{"formula": "K2NiF4-type La2CoO4", "xc": "r2SCAN+U", "La-site Vzz [×10²¹ V/m²]": -17.0, "ηQ(La)": 0.00, "magnitude of CQ(La) [MHz]": 84.7, "highest La NQR frequency [MHz]": 18.2, "Co-site Vzz [×10²¹ V/m²]": -11.3, "ηQ(Co)": 0.00}
{"formula": "C10H13ClO2", "sg": "P21", "xc": "r2SCAN+rVV10", "Cl-site Vzz [×10²¹ V/m²]": 34.9, "ηQ(Cl)": 0.17, "magnitude of CQ(Cl) [MHz]": 68.9, "highest Cl NQR frequency [MHz]": 34.6}
{"formula": "BiSnMoO6", "sg": "P42nm", "xc": "r2SCAN+U", "Mo-site Vzz [×10²¹ V/m²]": -5.84, "ηQ(Mo)": 0.54, "magnitude of CQ(Mo) [MHz]": 3.10, "highest Mo NQR frequency [MHz]": 0.886}
{"formula": "Mg3RhCu2", "sg": "P4/mmm", "xc": "r²SCAN", "Rh-site Vzz [×10²¹ V/m²]": 3.50, "ηQ(Rh)": 0.00, "Cu-site Vzz [×10²¹ V/m²]": -1.25, "ηQ(Cu)": 0.00, "magnitude of CQ(Cu) [MHz]": 6.66, "highest Cu NQR frequency [MHz]": 3.33}
{"formula": "C6H8CdN6O6", "sg": "P21/c", "xc": "r2SCAN+rVV10", "Cd-site Vzz [×10²¹ V/m²]": 8.48, "ηQ(Cd)": 0.75}
{"formula": "C12H12CuN2O2S", "sg": "P-1", "xc": "r2SCAN+rVV10", "Cu-site Vzz [×10²¹ V/m²]": -8.48, "ηQ(Cu)": 0.56, "magnitude of CQ(Cu) [MHz]": 45.1, "highest Cu NQR frequency [MHz]": 23.7, "S-site Vzz [×10²¹ V/m²]": 21.1, "ηQ(S)": 0.05}
{"formula": "Sc6RuGe2", "sg": "P-62m", "xc": "r²SCAN", "Ru-site Vzz [×10²¹ V/m²]": 6.73, "ηQ(Ru)": 0.00, "magnitude of CQ(Ru) [MHz]": 74.9, "highest Ru NQR frequency [MHz]": 22.5, "Ge-site Vzz [×10²¹ V/m²]": 1.97, "ηQ(Ge)": 0.00}
{"formula": "C22H12Br4FeO2S16", "sg": "P1", "xc": "r2SCAN+rVV10", "Fe-site Vzz [×10²¹ V/m²]": -0.46, "ηQ(Fe)": 0.19}
{"formula": "PtTe2Br", "sg": "C2/m", "xc": "r2SCAN+rVV10", "Te-site Vzz [×10²¹ V/m²]": 12.9, "ηQ(Te)": 0.05, "Br-site Vzz [×10²¹ V/m²]": 17.7, "ηQ(Br)": 0.06, "magnitude of CQ(Br) [MHz]": 132, "highest Br NQR frequency [MHz]": 66.1}
{"formula": "BiSc5Te4", "sg": "Immm", "xc": "r2SCAN+rVV10", "Bi-site Vzz [×10²¹ V/m²]": -0.76, "ηQ(Bi)": 0.60, "magnitude of CQ(Bi) [MHz]": 7.79, "highest Bi NQR frequency [MHz]": 1.26}
{"formula": "alpha-MoCl3", "xc": "r2SCAN+U+rVV10", "Mo-site Vzz [×10²¹ V/m²]": -0.088, "ηQ(Mo)": 0.35, "magnitude of CQ(Mo) [MHz]": 0.047, "highest Mo NQR frequency [MHz]": 0.014}
{"formula": "MoMnCo4", "sg": "F-43m", "xc": "r²SCAN", "Mo-site Vzz [×10²¹ V/m²]": 0.00, "Mn-site Vzz [×10²¹ V/m²]": 0.00, "Co-site Vzz [×10²¹ V/m²]": -5.36, "ηQ(Co)": 0.00, "magnitude of CQ(Co) [MHz]": 54.4, "highest Co NQR frequency [MHz]": 11.7}
{"formula": "Sc8PtCu2", "sg": "C2/m", "xc": "r²SCAN", "Cu-site Vzz [×10²¹ V/m²]": -4.12, "ηQ(Cu)": 0.39, "magnitude of CQ(Cu) [MHz]": 21.9, "highest Cu NQR frequency [MHz]": 11.2}
{"formula": "FeCo2", "sg": "C2/m", "xc": "r²SCAN", "Fe-site Vzz [×10²¹ V/m²]": 0.97, "ηQ(Fe)": 0.66}
{"formula": "RbPd2S3", "sg": "R-3m", "xc": "r²SCAN", "Rb-site Vzz [×10²¹ V/m²]": -3.90, "ηQ(Rb)": 0.00, "magnitude of CQ(Rb) [MHz]": 12.6, "highest Rb NQR frequency [MHz]": 6.29, "S-site Vzz [×10²¹ V/m²]": -4.18, "ηQ(S)": 0.62}
{"formula": "Zr4O", "sg": "Cmce", "xc": "r²SCAN", "O-site Vzz [×10²¹ V/m²]": 0.58, "ηQ(O)": 0.89, "magnitude of CQ(O) [MHz]": 0.361, "highest O NQR frequency [MHz]": 0.097}